Simulation summary

formula & symmetry & functional & remark & energy of mixing from SiGe and SnGe in the P63mc structure [meV/atom] \\
\hline
Sn$_{2}$SiGe$_{3}$ & Cmc2$_{1}$ & PBE0 & doubtful: it includes the strain energy of another functional's geometry & 15.95 \\